PBEsol+D3(BJ) predicts that Ca₂SrP₂O₈ [R-3m] (+3.6% uniaxial strain along [0001], other dimensions held) has an electron effective mass m* of 1.21 mₑ. PBE gives Cu₃Ga₂AlO₆ [C2/m] an electron effective mass m* of 0.51 mₑ. LDA predicts that Sn₂GeSiO₈ [Pm] (+1.5% biaxial strain in the (001) plane, other dimensions held) has an electron effective mass m* of 0.21 mₑ. PBEsol predicts that GeSiO₄ [Cc] (on the lattice of SnSiO4) has an electron effective mass m* of 0.53 mₑ. PBE gives cubic perovskite PbSnO₃ (at 9 GPa) an electron effective mass m* of 0.27 mₑ. PBEsol+D3 gives Mg₂CdSnO₄ [Pm] (at 4 GPa) (remark: doubtful: the cells may differ in a second way, such as a distortion that only some of them made, so their differences needn't come from the stated change) an electron effective mass m* of 0.68 mₑ. GFN1-xTB (tight binding) predicts that W2Mo2Se7Te [Pm] (+0.75% biaxial strain in the (100) plane) (remark: doubtful: it relaxed to a cell whose proportions differ from the given one's by over 8%) has an electron effective mass m* of 1.00 mₑ. r2SCAN predicts that Al2AsSb [R3m] (+0.8% biaxial strain in the (0001) plane) has an electron effective mass m* of 0.12 mₑ. r2SCAN gives HfGe2TiO8 [C2/m] (-2% biaxial strain in the (010) plane) an electron effective mass m* of 0.56 mₑ. PBE gives In₃Ga₂BN₆ [P3m1] (at 5 GPa) (remark: doubtful: the gap is so narrow that the bands may be inverted) an electron effective mass m* of 0.07 mₑ. PBE predicts that BaSrZr2O6 [Amm2] (+3.38% shear strain between [100] and [010]) has an electron effective mass m* of 0.53 mₑ. PBEsol predicts that ScLuAl2O6 [Pmma] (at 4 GPa) has an electron effective mass m* of 1.40 mₑ. PBEsol gives vacancy-ordered double perovskite K₂PtBr₆ an electron effective mass m* of 0.39 mₑ. GLLB-SC gives LiAsO₃ [R-3c] an electron effective mass m* of 0.55 mₑ. PBEsol predicts that MgZn2S2Se [Imm2] has an electron effective mass m* of 0.17 mₑ. PBE predicts that defect stannite ZnGa₂Se₄ has an electron effective mass m* of 0.12 mₑ.